## pyrochlore lutetium stannate, gap: G0W0, wavelength: 589, thickness: 500
r2SCAN with independent particles and G0W0's gap, at long wavelengths results
long-wavelength refractive index (IPA): 1.93
Δn(ω→0) in the IPA: 0.000

## CsSnSbTe$_{3}$ [P2$_{1}$/m], gap: G0W0, wavelength: 589, thickness: 500
r2SCAN+rVV10 with independent particles and G0W0's gap, at long wavelengths results
long-wavelength refractive index (IPA): 3.43
Δn(ω→0) in the IPA: 0.814

## wolframite-type scandium tantalate, gap: HSE06, wavelength: 265, thickness: 500
r2SCAN with independent particles and HSE06's gap, at long wavelengths results
long-wavelength refractive index (IPA): 2.08
Δn(ω→0) in the IPA: 0.081

## ordered Hg$_{0.75}$Zn$_{0.25}$S [P$\bar{4}$3m], gap: HSE06, wavelength: 589, thickness: 500
r2SCAN+rVV10 with independent particles and HSE06's gap, at long wavelengths results
long-wavelength refractive index (IPA): 2.75
Δn(ω→0) in the IPA: 0.000

## calcium metasilicate-walstromite, gap: HSE06, wavelength: 589, thickness: 500
r2SCAN with independent particles and HSE06's gap, at long wavelengths results
long-wavelength refractive index (IPA): 1.65
Δn(ω→0) in the IPA: 0.007
experiment: refractive index 1.632 (wollastonite, at 589 nm, single listed value), size of the birefringence 0.014 (wollastonite, triclinic, at 589 nm, natural mineral)

## SrV$_{2}$O$_{5}$ [Pmmn], gap: HSE06, wavelength: 589, thickness: 500
r2SCAN+U with independent particles and HSE06's gap, at long wavelengths results
long-wavelength refractive index (IPA): 1.98
Δn(ω→0) in the IPA: 0.142

## AgZn$_{2}$InTe$_{4}$ [I$\bar{4}$2m], gap: HSE06, wavelength: 589, thickness: 500
r2SCAN+rVV10 with independent particles and HSE06's gap, at long wavelengths results
long-wavelength refractive index (IPA): 2.86
Δn(ω→0) in the IPA: 0.006

## Li3Zn3Ti6O16 [P21], gap: HSE06, wavelength: 589, thickness: 500
r2SCAN+U with independent particles and HSE06's gap, at long wavelengths results
long-wavelength refractive index (IPA): 2.18
Δn(ω→0) in the IPA: 0.037